With vdW-DF-cx, we obtain for PtTe4V (space group P2/m) a net magnetic moment of 0.3 μB per atom.
Calculations on MgMnSeTe (space group Pm) with PET-OMat-S (machine-learned potential) yield a lowest optical phonon at the zone centre (negative if imaginary) of 45.43 cm⁻¹.